Calculated properties

Calculations on the (010) surface of HfTiO4 in P21212 (10.1 Å film) with PBE (remark: doubtful: it includes the strain energy of another functional's geometry) yield an E_surf of 1.1 J m⁻².